Calculations on CsCl-type SmRh(100) with a bcc lithium(100) overlayer, coincidence cell 4 with r2SCAN+rVV10 yield a W_sep of 2.59 J/m², a shortest film–substrate distance of 2.71 Å and a Φ(Li) − Φ(SmRh) of -1.12 eV. With r2SCAN+rVV10 with HSE06 band edges, we obtain for the orthorhombic potassium aurate (001)/hexagonal molybdenum ditelluride (0001) heterojunction, coincidence cell 2 a valence band offset (KAuO₂ relative to MoTe₂) of 0.0726 eV and a conduction band offset (KAuO₂ relative to MoTe₂) of 1.76 eV. Calculations on tetragonal Ga₂AsP(100) [zincblende (110)] with a cubic ErAuSn(110) overlayer with r2SCAN+rVV10 yield a W_sep of 1.45 J/m², a shortest film–substrate distance of 2.47 Å and an interfacial dipole of -0.862 eV. With r2SCAN+rVV10, we obtain for tetragonal zinc cyanamide (100) with a hexagonal NdGa₂(10-11) overlayer (remark: this method failed a lab check: work of separation) a W_sep of 0.812 J/m². Calculations on hexagonal SrAs(10-10) with a fcc gold(100) overlayer, coincidence cell 2 with r2SCAN+rVV10 yield a shortest film–substrate distance of 2.54 Å and an interfacial dipole of 2.39 eV. With r2SCAN+rVV10, we obtain for orthorhombic CsS(010) with an orthorhombic gadolinium aluminate (110) overlayer, coincidence cell 2 a W_sep of 0.979 J/m², a shortest film–substrate distance of 2.79 Å and an interfacial dipole of 0.0241 eV. Calculations on cubic lead sulfide (100) with a tetragonal tellurium dioxide (101) overlayer with r2SCAN+rVV10 yield a W_sep of 0.484 J/m², a shortest film–substrate distance of 2.48 Å and an interfacial dipole of -0.163 eV. With DD-r2SCANH with spin-orbit coupling, we obtain for Al₃CuP₂Se₂ (P-4m2) a DD-r²SCANH Eg(min. direct) − Eg(fundamental) of 0.00 eV. With r2SCAN, we obtain for Ti2Se (P63/mmc) an enthalpy of formation of -0.81 eV per atom. With r2SCAN, we obtain for Hf₅ScN₆ (C2/m) an energy released on reaction with solid magnesium of 0.00 eV per Mg atom and a weight gain in the first step of magnesium uptake of 0.0 %. With r2SCAN+rVV10 with HSE06 band edges, we obtain for Bi2Te3 on GaSe (remark: this method failed a lab check: barrier for holes) a valence band offset (GaSe relative to Bi₂Te₃) of -0.729 eV. Calculations on a cubic PdCu₃(100) contact to rhombohedral LaCuO₂(01-12) with r2SCAN+rVV10 with HSE06 band edges (remark: this method failed a lab check: a barrier's change between two metals on one substrate) yield a φBn of 1.64 eV and a φBp of 2.18 eV. With r2SCAN+rVV10, we obtain for hexagonal zirconium diboride (0001) with a cubic iron rhodium (111) overlayer a W_sep of 4.82 J/m², a shortest film–substrate distance of 1.98 Å and a Φ(FeRh) − Φ(ZrB₂) of -1.46 eV. Calculations on CuZn(110) on ZrN(001) (rock salt structure) with r2SCAN+rVV10 yield a W_sep of 2.23 J/m², a work of adhesion Wad (at most 2γ_metal) of 2.23 J/m², an equilibrium contact angle of 67.6 ° and an interfacial distance of 2.45 Å. Calculations on L-Mg₂NF(001) with a cubic titanium nitride (100) overlayer with r2SCAN+rVV10 (remark: this method failed a lab check: work of separation) yield a W_sep of 2.12 J/m². With r2SCAN+rVV10, we obtain for Pnma NiGe(001) on Pnma Ni2Si(001) a W_sep of 3.20 J/m², a shortest film–substrate distance of 2.21 Å and a Φ(NiGe) − Φ(Ni₂Si) of 0.000208 eV.